DFT results

Calculations on CaZrMn4Si4 [P4/mmm] with r2SCAN yield a mean energy of a set of vacancies of 2.21 eV.